Computed values

With HSE, we obtain for O interstitial defect near the interface between SiO2 and the underlying Si3N4 (0.5 Å into the amorphous Si3N4 from interface 1, bonded to 2 Si at charge +1, bonded to 2 Si at charge -2, Fermi level at the VBM of amorphous Si3N4, against O2 molecules) (remark: one site in one model; the defect moves or rebonds away from this site; its depth differs with its charge; not checked against measurements) a formation energy (q = -1) of 0.73 eV. Calculations on the gas-phase reaction GaF(OH)2 → Ga(OH)2 + F with a collision-limit estimate on ωB97M-V//PBE0-D3(BJ) (remark: not checked against measurements) yield an upper-limit estimate of log10(k_∞ / s⁻¹) at T = 200 °C of -39.8, an upper-limit estimate of log10(k_∞ / s⁻¹) at T = 300 °C of -29.9 and an upper-limit estimate of log10(k_∞ / s⁻¹) at T = 400 °C of -22.9.